Computed values

| compound | symmetry | case | experiment | functional | remark | result |
|---|---|---|---|---|---|---|
| UFe8Al4 | I4/mmm | - | - | PBEsol+SOC | doubtful | N(E) within ~0.4 eV of E_F 1.130 states/eV per atom; largest atomic spin magnetic moment 1.719 Bohr magnetons; magnitude of the largest atomic orbital magnetic moment 0.974 Bohr magnetons |
| Ba4SrAu | P21/m | (110) surface plane, 10.6-Å-thick slab | - | DFT-PBEsol | - | surface energy per unit area 0.3 J/m² |
| Cd3Hg2Se2Te3 | Cm | (010) surface plane, 4.5-Å-thick slab | - | DFT-PBEsol | - | surface energy per unit area 0.2 J/m² |
| TaW3Se7Te | P3m1 | Mo substituting for W (site 1 of 3), 8.33% Mo | - | r2SCAN+D3(BJ) | doubtful | total magnetic moment per cell 3.352 Bohr magnetons; largest atomic spin magnetic moment 0.407 Bohr magnetons |
| dihafnium nitride | Pnnm | (001) surface plane, 9.6-Å-thick slab | - | BEEF-vdW | doubtful: it includes the strain energy of another functional's geometry | surface energy per unit area 2.4 J/m² |
| In4BiTe3 | I4/mmm | point defect I_Te (site 1 of 2), 1 out of 12 | - | DFT-PBEsol | - | N(E) within ~0.4 eV of E_F 0.382 states/eV per atom |
| V2MoAu | P4/mmm | (110) surface plane, 8.8-Å-thick slab | - | r2SCAN+D3(BJ)+SOC | - | work function 4.7 eV |
| FeW3 | Fm-3m | - | - | rVV10 | doubtful: it includes the strain energy of another functional's geometry | ΔH_f 0.2 eV per atom |
| Hf6MnZn5 | Immm | neutral point defect v_Zn (next to 8 Hf, 2 Mn and 4 Zn), 24 atoms per supercell | - | DFT-HSE06 | - | N(E) within ~0.4 eV of E_F 0.459 states/eV per atom |
| KNa2P | Pmmn | - | - | DFT-HSE06 | - | calculated lowest direct bandgap 0.864 eV |
| Y2GeCl2 | - | sheet | - | DFT (LDA) | - | valence band maximum below the vacuum level 4.7 eV |
| Nb8Ir | I4/mmm | (100) surface plane, 19.4-Å-thick slab | - | vdW-DF2 | doubtful: it includes the strain energy of another functional's geometry | surface energy per unit area 2.5 J/m² |
| TaSnS3Se | P3m1 | point defect P_S (site 2 of 3), 1 out of 12 | - | HSE06+D3(BJ) | doubtful | substitution energy 2.1 eV |
| Ca2SnS4 | Ama2 | neutral point defect v_S (site 3 of 3), 28-atom cell, μ_i = μ_i(pure element) | - | DFT-HSE06 | - | defect formation energy 1.3 eV |
| Sr3BeN2O | P4/mmm | (110) surface plane, 10.6-Å-thick slab | - | DFT-PBEsol | - | conduction band minimum below the vacuum level 1.9 eV |
| Ga2AlIn3N6 | P1 | - | - | DFT-r2SCAN | - | atomic volume 13 A^3/atom |
| cobalt aluminide | P3m1 | (11-20) surface plane, 6.7-Å-thick slab | - | DFT-HSE06 | - | net spin moment 0.9 μB/atom |
| Ag5Cu | P4/mmm | neutral point defect v_Cu, 24 atoms per supercell | - | r2SCAN+SOC | - | N(E) within ~0.4 eV of E_F 0.270 states/eV per atom |
| bcc vanadium | - | (111) surface plane, 7.7-Å-thick slab | bulk V (Im-3m): band gap = 0 eV (a metal, no gap) | HSE12 | - | calculated band gap E_g 0.0 eV |
| KAs2 | C2/m | (110) surface plane, 13.7-Å-thick slab | - | DFT-PBEsol | - | conduction band minimum below the vacuum level 3.4 eV |
| Fe2CoSnN | P4/mmm | - | - | DFT-HSE06 | - | N(E) within ~0.4 eV of E_F 0.212 states/eV per atom; spin polarisation of the electronic states near the Fermi level -13.11 %; largest atomic spin magnetic moment 2.654 Bohr magnetons |
| Cs6Fe2O5 | Cm | - | - | DFT-HSE06 | - | calculated width of the largest electronic gap close to E_F 2.840 eV; calculated E_gap (HOMO-LUMO) 2.840 eV; largest atomic spin magnetic moment 3.344 Bohr magnetons |
| ZrSi2-type hafnium digermanide | - | (110) surface plane, 11.0-Å-thick slab | - | DFT-r2SCAN | - | surface energy per unit area 1.6 J/m² |
| Li3Tl | Fm-3m | Sn substituting for Tl, 1 in 8 | - | DFT-PBEsol | - | substitution energy -0.7 eV |